Computed values

formula; symmetry; system; theory; remark; result
cubic IrNi; Pm-3m, no. 221; -; GGA-PBEsol; -; E_f 0.15 eV per atom
cubic W6NiGa; Pm-3, no. 200; -; SevenNet-0 (machine-learned potential); -; E_f -0.09 eV per atom
rhombohedral Au3InSnBi; R3, no. 146; -; PET-OMAD-S (machine-learned potential); -; lowest zone-center optical phonon frequency (negative if imaginary) 31.94 cm-1
CoCuO4; I41md; at 12 GPa; LDA; -; "density of electronic states g(E) within roughly 0.4 eV on either side of the Fermi level 0.758 states/eV per atom; spin polarization near the Fermi level -5.22 %; maximum spin magnetic moment on a single atom 0.786 μB"
hexagonal RuI3; P63/mcm, no. 193; [0001]–[1-100] shear strain: +1.5%; HSE06+D3(BJ); -; calculated electronic band gap 0.00 eV
MgHf4N5; I4/m; -0.75% uniaxial strain along [001]; MACE-MPA-0 (machine-learned potential); -; "strain energy per atom 0.740 meV per atom; uniaxial stress (tension positive) -2.809 GPa"
monoclinic Rb2ScSbSe4; P2/m, no. 10; -; HSE; -; average volume per atom 29.2 Å³ per atom
orthorhombic CoNi4Ru3; Cmm2, no. 35; -; PET-OMat-S (machine-learned potential); -; B0 211 GPa
monoclinic Li2Ga2SiS6; Cc, no. 9; -; r²SCAN; -; calculated electronic band gap 3.02 eV
C6H5FN2; P-1; at 4.5 GPa; HSE06+D3(BJ); -; calculated electronic band gap 4.24 eV
tetragonal TaPd2Au; I4/mmm, no. 139; -; HISS; without LO-TO splitting; highest Γ-point phonon frequency 204 cm-1
hexagonal TlHgNO3Cl2; P63/mmc, no. 194; -; GGA-PBEsol; -; average volume per atom 20.0 Å³ per atom
tetragonal SrCaNi2O4; I4/mmm, no. 139; -; TASK; -; total magnetic moment per atom 0.22 μB/atom
tetragonal CaLaCo4As4; P4/mmm, no. 123; -; SevenNet-0 (machine-learned potential); -; "elastic stiffness constant C44 19.77 GPa; Hill-averaged Poisson ratio 0.404; polycrystalline longitudinal sound velocity 4.204 km s⁻¹; transverse sound velocity vt of the polycrystalline aggregate 1.684 km s⁻¹; ΘD (elastic) 220.8 K"
rhombohedral CaRhF6; R-3, no. 148; -; PET-OMat-S (machine-learned potential); -; average volume per atom 16.4 Å³ per atom
D0a NbNi3; -; -; r²SCAN; -; "density of electronic states g(E) within roughly 0.2 eV on either side of the Fermi level 0.622 states/eV per atom; G_Hill 84.52 GPa; modulus of elasticity (Hill average) 226.0 GPa; Hill-averaged Poisson ratio 0.337; polycrystalline longitudinal sound velocity 6.085 km s⁻¹; transverse sound velocity vt of the polycrystalline aggregate 3.019 km s⁻¹"